Calculated properties

r²SCAN on r²SCAN+rVV10 geometries predicts that a surface Ru atom (bonded to H and 9 Ru; level with the adsorbate-free surface's top heavy atom; one of 2 alike) beside the adsorbed product of the step RuCp2 → C10H9Ru* + H* (RuCp2 dissociates at a C-H bond of a ring) on pristine Ru(0001) (coverage 0.99 per nm²) (remark: the product may have lower forms) has a ground-state QTAIM charge of Ru of 0.00 e and a final-state partial charge on Ru from Bader analysis, including the charge of the core hole of -0.28 e.